Within r²SCAN, an O atom (bonded to 1 In and 2 Ga; 3.03 Å from the defect) at an O vacancy (charge 0; the missing O was bonded to 2 In and 2 Zn; nearest metals In at 1.6 Å, In at 1.9 Å, Zn at 2.4 Å, Zn at 3.1 Å and Ga at 3.6 Å) in low-density amorphous InGaZnO4 (5.53 g/cm³) (remark: not checked against measurements; a learned potential made the glass; with the core hole its sign may differ) is found to have an initial-state O 1s binding-energy shift (relative to its element's mean in the defect-free film) of 0.34 eV and an initial-state O 1s binding-energy shift (relative to the same atom without the defect) of -0.18 eV.